formula & case & theory & remark & result \\
\hline
P at the Σ7 (321)[-111] symmetric tilt grain boundary in bcc Mo & one solute atom per 0.93 nm² & DFT-r2SCAN & only its sign was checked against measurements & Rice-Wang change in the work of separation per solute atom (negative if embrittling) (solute at its most stable site on either fracture surface) -1.11 eV; change in the work of separation per area (solute at its most stable site on either fracture surface) -0.19 J/m² \\
C impurity at the (10-12) symmetric tilt boundary with [1-210] tilt axis in hexagonal close-packed Ru & one solute atom per 0.69 nm² & DFT-PBEsol & only its sign in r2SCAN was checked against measurements & Rice-Wang change in the work of separation per solute atom (negative if embrittling) (solute at its most stable site on either fracture surface) -1.04 eV \\
P at the Σ5 (310)[001] symmetric tilt grain boundary in fcc Cu & one solute atom per 0.81 nm² & RPBE & only its sign in r2SCAN was checked against measurements & Rice-Wang change in the work of separation per solute atom (negative if embrittling) (solute left where the cleavage finds it) -0.47 eV \\
Ti segregated at the Σ3 (111)[1-10] symmetric tilt grain boundary in fcc Ir & one solute atom per 0.77 nm² & RPBE & only its sign in r2SCAN was checked against measurements & Rice-Wang change in the work of separation per solute atom (negative if embrittling) (solute at its most stable site on either fracture surface) -0.31 eV \\
Si_Al at the Σ3 (112)[1-10] STGB in CsCl-type RuAl & one solute atom per 0.87 nm² & DFT-PBEsol & not checked against measurements & Rice-Wang change in the work of separation per solute atom (negative if embrittling) (solute at its most stable site on either fracture surface) -0.09 eV \\